DFT results

[HSE06 hybrid DFT] Ag3PTe4 (space group Pmn21), Br substituting for Te (site 3 of 3), 6.25% Br (remark: doubtful): calculated widest band gap in the vicinity of the Fermi level = 0.615 eV
[HSE12s] PtCu3 (space group Pm-3m), Co substituting for Pt, 1 in 8 (remark: doubtful): cell spin magnetic moment = 1.99 μB
[r2SCAN meta-GGA] monoclinic LiO2 (space group P21/c, no. 14), neutral O vacancy (4-fold site), 24-atom cell: cell spin magnetic moment = 2 μB, largest atomic spin magnetic moment = 0.455 μB
[r²SCAN+SOC] orthorhombic CaBa5 (space group Amm2, no. 38), (010) face, 4.3 Å film (remark: doubtful: it includes the strain energy of another functional's geometry): surface formation energy = 0.4 J m⁻²
[EAM (force field)] orthorhombic Al6NiCu3 (space group Amm2, no. 38) (remark: doubtful: it relaxed to a cell whose proportions differ from the given one's by over 8%): shear modulus (VRH average) = 35.94 GPa, modulus of elasticity (Hill average) = 96.26 GPa, Γ-point frequency of the computational cell's topmost phonon branch = 300.8 cm^-1, Hill-averaged Poisson ratio = 0.339, polycrystalline longitudinal elastic wave velocity vl = 5.673 km s⁻¹, polycrystalline transverse sound velocity = 2.799 km s⁻¹
[HSE06+D3(BJ)] trigonal Mo3S3Se2Te (space group P3m1, no. 156), neutral Mo vacancy (next to 6 S), 36-atom cell: calculated energy of the lowest unoccupied state relative to the highest occupied state = 0.092 eV, cell spin magnetic moment = 2 μB, largest atomic spin magnetic moment = 0.220 μB
[DFT (PBEsol)] Nb2Ni7 (space group C2/m): formation energy = -0.3 eV per atom
[HSE06 hybrid DFT] MgAl2O4 (space group I41/amd), Pt substituting for Al, 1 in 8: substitution energy E_sub = 8.1 eV
[HSE03] tetragonal Al2SiSe (space group I-42d, no. 122): average electron effective mass = 0.35 m0
[r²SCAN-L] orthorhombic PdPtMo (space group Imm2, no. 44) (remark: doubtful: it includes the strain energy of another functional's geometry): formation energy = -0.2 eV per atom
[AM05] tetragonal In5AgS4Se4 (space group P-42m, no. 111), substitutional Zn impurity at the In site (next to 2 S and 2 Se), 1 in 10 (remark: doubtful: a missing or small moment may come from starting with too little spin, or none): calculated widest band gap in the vicinity of the Fermi level = 0.474 eV
[DFT-LDA] hexagonal Al4CoRuSc3 (space group P-6, no. 174): electronic DOS in a window of about ±0.4 eV centered on the Fermi energy = 0.601 states/eV per atom
[r²SCAN+D3(BJ)-ATM] CsKPdH4 (space group I-4m2), (100) surface, 15.2 Å film: electron affinity (EA) = 1.7 eV
[r2SCAN meta-GGA] orthorhombic Ag2AsSe3 (space group Imm2, no. 44), (100) face, 9.1 Å film: electron affinity (EA) = 4.8 eV
[AM05] Ba2ZnNAs (space group P21/m): calculated widest band gap in the vicinity of the Fermi level = 0.697 eV, calculated energy of the lowest unoccupied state relative to the highest occupied state = 0.697 eV
[r²SCAN+D3(BJ)-ATM] ferroelectric RbH2PO4 (space group Fdd2, no. 43), substitutional F impurity at the O site (next to 1 H and 1 P), 1 in 16 (remark: doubtful): cell spin magnetic moment = 0.404 μB, largest atomic spin magnetic moment = 0.009 μB